We ran r2SCAN meta-GGA on Al2As3Ga2N (No. 156) and found that its energy of formation is -0.41 eV per atom. We ran r2SCAN meta-GGA on Be4HgSe2Te3 (No. 160) and found that its computed smallest direct gap is 0.581 eV. We ran HSE06 hybrid DFT on IrMg2Pt9 (No. 123) (remark: doubtful) and found that its energy of formation is -0.44 eV per atom. We ran HSE06 hybrid DFT on AgGaS3Zn (No. 8) (+1% biaxial strain in the (001) plane) (remark: doubtful) and found that its hole mass (harmonic mean over directions) is 1.133 m_e. When HfTe6VW (No. 156) is calculated with r²SCAN+rVV10, the density of states within about 0.2 eV of the Fermi level is 0.470 states/eV per atom, the spin polarisation near the Fermi level is 45.16 % and the largest spin moment on one atom is 1.686 μB. When MnPt3 (No. 194) is calculated with DFT (PBEsol), the spin polarisation near the Fermi level is 18.99 %, the shear modulus (Hill average) is 83.45 GPa, the Young's modulus (Hill average) is 223.8 GPa, the elastic constant C11 is 380.6 GPa, the elastic constant C12 is 167.5 GPa and the elastic constant C13 is 160.6 GPa. We ran PET-OMAD-S (machine-learned potential) on Al4La2Li3Mg (No. 115) and found that its energy of formation is -0.12 eV per atom. We ran MACE-MPA-0 (machine-learned potential) on ordered W0.75Mo0.25O3 (No. 47) and found that its volume is 14.4 Å³ per atom.